Crystal  Space group  Theory  Bulk elastic modulus [GPa]
TiNbCP  P4/mmm  r2SCAN+D3(BJ)  213